ZnMg2N2 in I4/mmm, #139 by r²SCAN+D3(BJ)-ATM → volume 11.7 Å³ per atom
YInAlN3 in P21, Ti substituting for Y, 1 in 6 by WC → computed widest gap near the Fermi level 1.874 eV, computed gap between filled and empty levels 0.000 eV
MnCa2Br6, two-dimensional (2D) nanosheet by HISS → computed widest gap near the Fermi level 5.613 eV, computed gap between filled and empty levels 5.613 eV, largest spin moment on one atom 4.714 μB
Al5P2AsSb2 in R3m, (11-20) surface, 8.2 Å film by HSE06 hybrid DFT → ionization potential 5.51 eV
Ti5V8 in R-3m, neutral V vacancy (12-fold site), 52-atom cell, Ti-rich by DFT-LDA (remark: doubtful: it includes the strain energy of another functional's geometry) → formation energy 1.24 eV
Y4Si3 in I-43d, #220, point defect v_Y^{0}, 28-atom simulation cell, Si-rich chemical potentials by BEEF-vdW (remark: doubtful: it includes the strain energy of another functional's geometry) → formation energy 2.45 eV
BiIn2Se4 in Imma, #74 by TM → density of states within about 0.4 eV of the Fermi level 0.263 states/eV per atom
AlCu2Ag in P4mm, #99, point defect v_Cu^{0} (8-fold site), cell size N_atoms = 32 by PBEsol+D3(BJ) → density of states within about 0.4 eV of the Fermi level 0.284 states/eV per atom
Pt2Pd3Fe4 in Imm2, #44 by r2SCAN meta-GGA → volume 14.0 Å³ per atom
WZrMn2O8(010) in Cmmm, #65, 10.5 Å thin film by optB88-vdW (remark: not the ground state; doubtful: it includes the strain energy of another functional's geometry) → surface energy 0.54 J/m²
NbGaO4 in C2/m, #12, point defect Zn_Ga, Zn doping level: 16.7% by r2SCAN meta-GGA → net spin moment of the cell 1 μB, largest spin moment on one atom 0.248 μB
KRb4F5 in I4/m, #87 by r2SCAN meta-GGA (remark: doubtful) → hole mass (harmonic mean over directions) 2.874 m_e
Ir2NpSi2(100) in P4/nmm, #129, 8.2 Å thin film by GGA-PBEsol (remark: not the ground state) → surface energy 1.99 J/m²
Sc2Al in P63/mmc by SCAN → density of states within about 0.4 eV of the Fermi level 1.057 states/eV per atom
Co6MgP4 in P-6m2, #187, point defect Cl_P (9-fold site), 1 in every 12 substituted by r2SCAN meta-GGA → lattice constant a 6.513 Å, lattice constant c 3.352 Å, mean distance from the doped site to its 9 nearest neighbours 2.289 Å, change in volume per atom 0.781 %
Ga2CoIr(110) in P4/mmm, #123, 4.2 Å thin film by HISS → computed band gap 0.00 eV
Mo2C in P-31m, B substituting for C (site 1 of 2), 1 in 9 by HSE06 hybrid DFT → substitution energy 0.09 eV
GaRhLa in P63/mmc, #194 by GGA-PBEsol → density of states within about 0.4 eV of the Fermi level 0.728 states/eV per atom
Al10Cu2MoFeLa2 in C2, #5 by WC (remark: doubtful) → net magnetic moment 0.06 μB per atom
RhRuZrHf(110) in F-43m, #216, 4.6 Å thin film by MACE-MPA-0 (machine-learned potential) → surface energy 1.60 J/m²
Cu2Mg5Ca(010) in Immm, #71, 12.3 Å thin film by HSE06 hybrid DFT → computed band gap 0.00 eV
Sr2InAs2 in Cmc21, (100) surface, 8.6 Å film by HSE06 hybrid DFT → computed smallest direct gap 0.775 eV
RhLaBa2 in P4/nmm, #129 by HSE06 hybrid DFT (remark: doubtful: it includes the strain energy of another functional's geometry) → formation energy -0.42 eV per atom
scheelite-type WBaO4, point defect Gd_Ba, 1 in every 4 substituted by GGA-PBEsol → net spin moment of the cell 6.096 μB, largest spin moment on one atom 6.691 μB
Ga3Ti10As3 in P-62m, #189, point defect Ti_i^{0}, cell size N_atoms = 48 by r²SCAN-L → density of states within about 0.4 eV of the Fermi level 0.771 states/eV per atom
CaSr2GeTe4 in P2/m, #10 by r2SCAN meta-GGA → volume 33.8 Å³ per atom
ZrS2Br2, point defect Cl_Br in a sheet, Cl doping level: 3.57% by HISS (remark: doubtful: the result may have an error that comes from the set-up or the analysis) → ionization potential 7.17 eV
Pd8Pt4TiZr3 in I4/mmm, #139 by PET-OMAD-S (machine-learned potential) → bulk modulus 193 GPa
TaNaOCl4, point defect v_Na^{0} in a sheet, 28-atom cell, μi = μi(pure element) by PET-OMat-S+D3(BJ) (machine-learned potential) → formation energy 3.38 eV
Bi2ZnO4(010) in C2/m, #12, 8.5 Å thin film by HSE06 hybrid DFT → electron affinity 2.68 eV
SnZn4Au3Ba2 in P-4m2, #115, point defect C_i^{0}, 30-atom cell, μi = μi(pure element) by r²SCAN+SOC (remark: doubtful: it includes the strain energy of another functional's geometry) → formation energy 2.54 eV
In8Cu4Ca in C2/m, #12, point defect v_In^{0} (site 2 of 4), cell size N_atoms = 26 by r2SCAN meta-GGA → mean outward shift of the defect site's first shell of neighbours -0.063 Å, largest shift of a host atom 0.388 Å